First-principles data

When the Si/Ti-terminated C54-TiSi₂(131) surface with one top-plane Si atom replaced by Nb (axes a < b < c) is calculated with r²SCAN+rVV10 on rescaled rev-vdW-DF2 geometries (remark: the same calculation in rev-vdW-DF2 missed its lab check on pure metals), the substitutional energy of Nb at the Si site (μ_Nb and μ_Si from the pure solids) is 1.45 eV and the ΔE_seg (this site minus the equivalent site at 4.6 Å depth) is -0.03 eV.

When an O atom (bonded to 2 In and 2 Zn at 1.96 to 2.31 Å) in amorphous 2:1:3 indium-gallium-zinc oxide (defect-free, quenched sample 7) is calculated with LAK on r²SCAN geometries (remark: such values missed their lab check; a learned potential made the glass), the C_Q(¹⁷O) is 1.43 MHz.

We ran r²SCAN ΔSCF on r²SCAN+rVV10 geometries on a surface O atom (bonded to H and 2 Al, and to Zr of the adsorbate; level with the adsorbate-free surface's top heavy atom) beside the adsorbed product of the step O-H* + O-Zr(C5H5)(NMe2)2* → (O)2Zr(C5H5)(NMe2)* + HNMe2 (earlier: ZrCp(NMe2)3 binds at O-H and loses NMe2 as HNMe2) on hydroxylated α-Al₂O₃(0001) surface with 15.3 bridging OH groups per nm² (coverage 0.73 per nm²) (remark: its lab check passed, but had no case like this; the product may have lower forms) and found that its O 1s binding energy (referenced to the vacuum level of the adsorbate-free surface, calibrated to one measured line) is 536.15 eV, its EB(O 1s) − EB(substrate O 1s) is 1.91 eV, its O 1s core-level shift excluding final-state screening, relative to the same line of the substrate is 1.48 eV and its O 1s core-level shift from the substrate line (final-state part only) is 0.43 eV.

We ran dielectric-dependent r²SCAN hybrid on r²SCAN geometries on Se on Ge's site at the 30° Shockley partial in Ge in Fd-3m (Burgers vector 1/6⟨112⟩, line along ⟨110⟩, glide plane (111), core structure: glide set, with its core atoms paired along the line, one defect per 16.1 Å of line) (remark: the same calculation in r2SCAN missed its lab check in Si; an electronic state is unsure) and found that its Eb to the dislocation (Eb > 0 attractive), EF at midgap, q_core = 0, q_bulk = +1 is 0.95 eV.